Task: estimate the optB86b-vdW result for NaRbBi$_2$S$_4$ (space group C2, no. 5).
Answer: computed direct band gap 1.675 eV

Task: estimate the DFT (LDA) result for half-Heusler HfRhAs.
Answer: atomic volume 18 Å³ per atom